Calculated properties

Task: estimate the HSE06+D3(BJ) result for triclinic ordered Si0.25Ge0.75S2 (P1).
Answer: electron effective mass m* 0.73 mₑ

Task: estimate the TASK result for trigonal LiIrSe2 (P-3m1) (remark: doubtful).
Answer: electron effective mass m* 0.58 mₑ

Task: estimate the SCAN+rVV10 result for orthorhombic Al2STe2 (Imm2).
Answer: electron effective mass m* 0.37 mₑ

Q: What does LDA give for Sr4Br3Cl5 (Pm)?
A: The electron effective mass m* is 0.35 mₑ.

Task: estimate the GGA-PBEsol result for hexagonal Mg3BAsO3 (P63/mmc).
Answer: electron effective mass m* 0.10 mₑ

Q: What does r²SCAN give for trigonal ordered Mg0.125Zn0.875S0.125Se0.875 (P3m1)?
A: The electron effective mass m* is 0.15 mₑ.

Task: estimate the TASK result for rhombohedral GeSb2Se4 (R-3m).
Answer: electron effective mass m* 0.19 mₑ

Q: What does r²SCAN give for monoclinic Ba2Sb2O5 (P21/c)?
A: The electron effective mass m* is 0.58 mₑ.

Task: estimate the r²SCAN result for monoclinic ordered BaAgI0.5Br2.5 (Cm).
Answer: electron effective mass m* 0.35 mₑ

Task: estimate the r²SCAN result for rhombohedral ordered In0.75Al0.25P0.75Sb0.25 (R3m).
Answer: electron effective mass m* 0.11 mₑ

Task: estimate the GGA-PBEsol result for monoclinic NaAg3Br3I (Cm).
Answer: electron effective mass m* 0.24 mₑ

Task: estimate the GGA-PBEsol result for rhombohedral KRhS2 (R-3m).
Answer: electron effective mass m* 0.38 mₑ

Task: estimate the r²SCAN result for rhombohedral ordered Hg0.2Cd0.6Zn0.2Te (R3m).
Answer: electron effective mass m* 0.06 mₑ

Q: What does rVV10 give for monoclinic Ac2YTl3Te6 (C2/m)?
A: The electron effective mass m* is 0.58 mₑ.

Task: estimate the TASK result for tetragonal CuZn2AlS4 (I-4).
Answer: electron effective mass m* 0.27 mₑ

Q: What does r²SCAN give for orthorhombic Hf2SnTiO8 (Cmm2)?
A: The electron effective mass m* is 1.20 mₑ.

Q: What does r²SCAN give for cubic NaSrBi (F-43m)?
A: The electron effective mass m* is 0.15 mₑ.

Task: estimate the LDA result for monoclinic ordered AlP0.5As0.5 (P21/m) (remark: doubtful).
Answer: electron effective mass m* 0.18 mₑ

Q: What does GGA-PBEsol give for rhombohedral Ti2Pt2PbSi (R3m)?
A: The electron effective mass m* is 1.04 mₑ.

Task: estimate the LDA result for rhombohedral Rb2K2BeAsP (R3m).
Answer: electron effective mass m* 0.26 mₑ

Q: What does TASK give for rhombohedral KF3 (R-3m) (remark: doubtful)?
A: The electron effective mass m* is 5.11 mₑ.

Task: estimate the GGA-PBEsol result for orthorhombic RbHgAuS2 (Cmme).
Answer: electron effective mass m* 0.40 mₑ

Q: What does GGA-PBEsol give for orthorhombic IrPTe (Pca21)?
A: The electron effective mass m* is 0.55 mₑ.

Task: estimate the GLLB-SC result for monoclinic BaSiSe3 (C2/m).
Answer: electron effective mass m* 0.77 mₑ

Q: What does r²SCAN give for hexagonal CsCdP (P-6m2)?
A: The electron effective mass m* is 0.08 mₑ.

Q: What does rSCAN give for LaPdP (F-43m)?
A: The electron effective mass m* is 0.52 mₑ.

Task: estimate the r²SCAN result for trigonal GaB2P3 (P3m1).
Answer: electron effective mass m* 0.33 mₑ

Task: estimate the LDA result for orthorhombic SrPdH4 (Immm) (remark: doubtful).
Answer: electron effective mass m* 0.43 mₑ

Q: What does r2SCAN+SOC give for orthorhombic Rb2AuF (Cmcm)?
A: The electron effective mass m* is 0.63 mₑ.

Task: estimate the TASK result for triclinic Ag2ZnSiS2TeSe (P1).
Answer: electron effective mass m* 0.22 mₑ

Q: What does GGA-PBEsol give for monoclinic ordered Al0.75Ga0.25P0.5Sb0.5 (Pm) (remark: doubtful)?
A: The electron effective mass m* is 0.29 mₑ.

Q: What does GGA-PBEsol give for Zn3HgS2Se2 (C2)?
A: The electron effective mass m* is 0.09 mₑ.